Calculated properties

ScPt5P in P4/mmm / PET-OMat-S (machine-learned potential) / min. optical phonon freq. at Γ (imag. as negative): 71.07 cm-1
SrS3 (strontium trisulfide) in Aea2 / r2SCAN / mean atomic volume: 25.2 Å^3/atom
Ca3STe2 in I4/mmm / PET-OMat-S (machine-learned potential) (remark: without LO-TO splitting) / highest optical phonon frequency at Γ: 242 cm-1
HfCoNiSi3 in R3m, at 6 GPa / r2SCAN / a-axis length: 3.821 Å / c: 19.87 Å / density: 7.541 g/cm^3 / mean distance to the closest neighbouring atom: 2.320 Å / shortest Co nearest-neighbour distance: 2.302 Å / longest Co–neighbour distance in the first coordination sphere: 2.521 Å
akimotoite (magnesium metasilicate), -0.75% uniaxial strain along [1-100] / r2SCAN / energy relative to the unstrained structure: 0.607 meV atom⁻¹ / σ_uniaxial (tensile > 0): -2.969 GPa
Pb3SSe2 in C2/c / PBEsol / min. optical phonon freq. at Γ (imag. as negative): 34.92 cm-1 / mean κ_lat (T = 300 K): 1.294 W/m·K / orientation-averaged phonon thermal conductivity at 300 K for isotopically pure material: 1.296 W/m·K
CaAgSb in P63mc / mBEEF / calculated minimum direct band gap: 0.485 eV
ordered Mg0.5Cd0.5Se in P-4m2 / MN15-L / calculated energy band gap: 2.07 eV
Ba3MoO6 in C2/m / HSE06 / calculated energy band gap: 3.30 eV
SrMg2Bi2 in P-3m1 / r2SCAN / calculated minimum direct band gap: 1.101 eV
Fr2AgGaF6 in Fm-3m, +1.5% biaxial strain in the (111) plane, other dimensions held / HSE06+BSE / binding energy E_b of the lowest-energy direct exciton: 2.352 eV
Cd3ZnSe2Te2 in P3m1 / Stillinger-Weber (force field) / Voigt–Reuss–Hill shear modulus: 24.24 GPa / aggregate Young's modulus Y (VRH): 62.50 GPa / stiffness matrix element C11: 83.49 GPa / stiffness matrix element C12: 33.80 GPa / stiffness matrix element C13: 30.80 GPa / stiffness matrix element C33: 87.11 GPa
hexagonal hafnium diboride, +2% uniaxial strain along [1-100] / HSE06 (remark: without LO-TO splitting) / highest optical phonon frequency at Γ: 826 cm-1
Ba2Ag6AlGa3 in P-6m2 / r2SCAN (remark: without LO-TO splitting) / highest optical phonon frequency at Γ: 236 cm-1
TaMo2S5Se in P3m1 / PBEsol+DMFT / calculated energy band gap: 0.00 eV
ZrRu2Si in Fm-3m, on the lattice of TiRu2Si / r2SCAN / calculated minimum direct band gap: 0.675 eV
Al2PAsO8 in Cmmm, on the lattice of Al2PSbO8 / r2SCAN+D3(BJ) / calculated minimum direct band gap: 1.690 eV
NbMoTe4 in P-6m2 / r2SCAN+rVV10 / min. optical phonon freq. at Γ (imag. as negative): 23.13 cm-1
GaBPSb in I212121 / PBEsol / min. optical phonon freq. at Γ (imag. as negative): 89.27 cm-1
Mg2Cd3STe4 in R3m / PET-OMAD-S (machine-learned potential) / formation energy per atom: -0.62 eV per atom
PSeCl in P3m1, on the lattice of AsSeCl / HSE03 / calculated minimum direct band gap: 1.499 eV
NiAu2Ag in Cm / PBEsol / compression modulus: 166 GPa
Sc6TeS12 in R-3 / HSE06 / formation energy per atom: -1.54 eV per atom
Ta2W2Ru in P-1 / PBEsol+DMFT / highest long-lived on-site d-electron moment in the paramagnetic (PM) phase: 0.069 Bohr magnetons / largest unscreened (instantaneous) d-shell local moment: 1.551 Bohr magnetons / quasiparticle mass enhancement factor m*/m_b: 1.050
Sr5Al in R32 / r2SCAN / density: 2.820 g/cm^3 / mean distance to the closest neighbouring atom: 3.924 Å / a-axis length: 6.967 Å / c: 19.55 Å / average Al-site bond length (12 nearest neighbors): 3.989 Å
HfZrVN3 in P3m1 / PBEsol (remark: not the ground state; doubtful) / ρλ perpendicular to the c-axis: 7.789 10⁻¹⁶ Ω m² / (ρλ)_c: 10.06 10⁻¹⁶ Ω m² / ν_VRH: 0.258 / polycrystalline longitudinal elastic wave velocity v_l: 7.249 km s⁻¹ / polycrystalline shear wave velocity: 4.140 km s⁻¹ / Debye temperature derived from elastic moduli: 624.1 K
PbCd4SeTe4 in R3m / r2SCAN / density: 5.753 g/cm^3 / mean distance to the closest neighbouring atom: 2.817 Å / a-axis length: 4.583 Å / c: 59.33 Å / average Pb-site bond length (4 nearest neighbors): 3.143 Å
Zn2Sn2AsSb3 in C2 / SevenNet-l3i5 (machine-learned potential) / Voigt–Reuss–Hill shear modulus: 13.15 GPa / aggregate Young's modulus Y (VRH): 35.86 GPa / ν_VRH: 0.363 / polycrystalline longitudinal elastic wave velocity v_l: 3.365 km s⁻¹ / polycrystalline shear wave velocity: 1.559 km s⁻¹ / Debye temperature derived from elastic moduli: 166.4 K
InAlGa2O6 in Cm / DD-r2SCANH / calculated energy band gap: 5.46 eV
Fe2Si in P-3m1, +1% biaxial strain in the (0001) plane, other dimensions held / HISS / net magnetic moment μ: 1.69 μB per atom
Na2HgSiS3Se in Cm / r2SCAN+D3(BJ)-ATM / mean atomic volume: 22.9 Å^3/atom
Al3B2As5 in Imm2 / r2SCAN / conduction-band effective mass: 0.34 m_e